[r2SCAN meta-GGA] intermetallic VRh (P4/mmm): shortest V–Rh bond length = 2.64 Å
[r2SCAN+rVV10] VRbPS5 (C2/m): shortest P–S bond length = 1.96 Å, shortest V–S bond length = 2.22 Å, shortest Rb–S bond length = 3.32 Å
[r2SCAN meta-GGA] MnPd6Cu (Fm-3m): shortest Mn–Pd bond length = 2.74 Å, shortest Pd–Cu bond length = 2.74 Å
[r2SCAN meta-GGA] RhSnIrO6 (P42nm): shortest Ir–O bond length = 1.95 Å, shortest Rh–O bond length = 1.99 Å, shortest Sn–O bond length = 2.04 Å
[r2SCAN meta-GGA] intermetallic SrCa8Pd6 (R-3): shortest Ca–Pd bond length = 2.99 Å, shortest Sr–Pd bond length = 3.11 Å
[r2SCAN meta-GGA] Ba2RhGa7 (P-4m2): NN Ga–Ga separation = 2.56 Å, shortest Rh–Ga bond length = 2.56 Å, shortest Ba–Rh bond length = 3.45 Å
[r2SCAN+rVV10] Li3Tl3MgCl8 (R-3m): shortest Mg–Cl bond length = 2.52 Å, shortest Li–Cl bond length = 2.57 Å, shortest Tl–Cl bond length = 3.14 Å
[r2SCAN meta-GGA] intermetallic TiCuSn (P63/mmc): shortest Cu–Sn bond length = 2.54 Å, shortest Ti–Cu bond length = 2.94 Å